We ran r2SCANh on Ca6GaN5 (No. 193) and found that its volume per atom is 17 Å^3/atom.
When Ag2Sc4Sn2Zn (No. 164) is calculated with DFT-r2SCAN, the volume per atom is 21 Å^3/atom.